Calculated properties

cubic-derived (Fm-3m) ZrO$_2$ (111) film with 2 layers of metal ions and vacuum on both sides, bare slab, symmetry preserved | PBEsol on r2SCAN+rVV10 geometries (remark: not checked against measurements) | bulk energy of the parent phase with respect to monoclinic P21/c bulk: 143.3 meV per cation